Computed values

RPBE at r2SCAN's lattice run on alpha-quartz silicon(IV) oxide, O_i-O_i, charge -2, C1 symmetry, local vibrational mode: the only one found about its light atoms, shared by the defect's O and O, in a phonon gap (remark: its lab check passed, but had no case like this; further local modes may be missing) finished: harmonic vibrational frequency = 884 cm⁻¹
r2SCAN+rVV10//rev-vdW-DF2 run on surface reaction CHCCHC(C)CHC_ads → CCHC(C)CHC_ads + CH_ads over Ru(10-11) (remark: the same calculation in rev-vdW-DF2 missed its lab check) finished: activation energy from the adsorbed reactant = 0.63 eV
TASK on r2SCAN geometries run on SnO2 (P42/mnm) with a substitutional hydrogen concentration of 1.7×10²¹ cm⁻³ (3.12% of the oxygen positions), periodic array of neutral dopants, at the undoped r2SCAN lattice, no spin-orbit coupling (remark: the same calculation in HSE06 missed its lab check) finished: Drude effective mass in the c direction of the dopant-free host with the same number of electrons in rigid bands = 0.406 m₀, optical mass tensor component normal to c for undoped host bands rigidly filled to the same electron density = 0.490 m₀
RPBE-D3(0) on r2SCAN+rVV10 geometries run on one H2 molecule on free-standing graphene with a Stone-Wales defect (remark: r2SCAN+rVV10 missed its lab check on the few such cases measured) finished: adsorption energy at the physisorption minimum (negative for binding) = -0.051 eV
RPBE//rev-vdW-DF2 run on reaction ZrCl* + H* → Zr* + HCl* on Si-terminated ZrSi2(021) (axes c < a < b) (remark: this method puts whole depositions too far uphill) finished: reaction energy with each species adsorbed separately = 2.73 eV
G0W0 from r2SCAN + r2SCAN relaxation energies run on ZrSiO4 (I41/amd), Bi on Zr's site (remark: spin-orbit coupling matters here, and is left out; the host's gap may be too narrow; not converged with the cell's size; not checked against measurements) finished: donor level (0/+1) above Ev = 1.93 eV, acceptor ionization energy (-1/0) = 2.10 eV
HSE06 on r2SCAN geometries run on amorphous In-Ga oxide (In:Ga = 1:1), In atom (neighbours O at 2.02, 2.07 and 2.16 Å; nearest metal In at 3.12 Å; 2.83 Å from the defect) with the most spin in its sphere at interstitial H (charge 0; as a hydroxyl; nearest metals Ga at 2.4 Å, Ga at 2.6 Å, In at 2.7 Å, In at 2.8 Å and Ga at 2.8 Å) (remark: a learned potential made the glass; this form is never the stable one in HSE06) finished: local s spin magnetization inside the PAW sphere = 0.172 electrons, p contribution to the atom's net spin in its projector augmented-wave (PAW) sphere = 0.113 electrons, d-orbital spin population in the atom's PAW sphere = 0.004 electrons
optB88-vdW//rev-vdW-DF2 run on dissociation of adsorbed NH2 into adsorbed NH and an adsorbed H atom on Si-terminated PtSi(011) (axes b < a < c) (remark: the same calculation in rev-vdW-DF2 missed its lab check) finished: activation energy from the adsorbed reactant = 1.90 eV